Simulation summary

Q: What does PBEsol on HSE06 geometries give for Cl on O's site next to Mg on Zr's site in monoclinic ZrO2 [P21/c] (charge -2, spin 1/2, on the O site with 3 Zr at a mean 2.09 Å, about C1 symmetry, nucleus: Zr with 7 O at 2.03 to 2.28 Å, 3.98 Å from the atom with the most spin) (remark: hardly checked against measurements for such a metal; much of the isotropic part may be the PAW potential's error; the isotropic part is numerically unsure by about 3 MHz; the orbital term is left out, and may be large; the isotropic part lacks core polarization)?
A: The a_iso(⁹¹Zr) is 5.69 MHz.

Q: What does r2SCAN on HSE06 geometries give for Al on Hf's site next to F on O's site in HfZrO4 [Pc] (polar orthorhombic phase, Hf and Zr in alternate (001) planes, charge -1, spin 1/2, on the O site with 2 Hf and 1 Zr at a mean 2.11 Å, about C1 symmetry, nucleus: Zr with 7 O at 2.07 to 2.26 Å, 3.52 Å from the atom with the most spin) (remark: hardly checked against measurements for such a metal; much of the isotropic part may be the PAW potential's error; the isotropic part is numerically unsure by about 3 MHz; the orbital term is left out, and may be large; the isotropic part lacks core polarization; in a test radical the isotropic part was over 25% off the all-electron value)?
A: The a_iso(⁹¹Zr) is -13.9 MHz.